Calculated properties

wurtzite gallium nitride, Sn–vacancy complex (Sn_Ga–V_Ga), charge -1, spin 1/2, about C1 symmetry, nucleus: Ga with 4 N at 1.92 to 1.95 Å, 1.93 Å from the atom with the most spin | DD-PBE0 on HSE06 geometries (remark: the isotropic part lacks core polarization) | isotropic ⁶⁹Ga hyperfine coupling a: -93.0 MHz | axial ⁶⁹Ga hyperfine coupling b (A∥ = a + 2b): 3.13 MHz
beta-gallium(III) oxide, N–H complex (N_O–Hᵢ), charge +1, spin 1/2, on the O site with 3 Ga at a mean 1.87 Å, about C1 symmetry, nucleus: Ga with 3 O at 1.83 to 1.87 Å and 1 N at 1.89 Å, 1.89 Å from the atom with the most spin | r²SCAN on HSE06 geometries (remark: this charge is never the stable one; the isotropic part lacks core polarization; in a test radical the isotropic part was over 25% off the all-electron value) | isotropic ⁶⁹Ga hyperfine coupling a: -127 MHz | axial ⁶⁹Ga hyperfine coupling b (A∥ = a + 2b): 3.02 MHz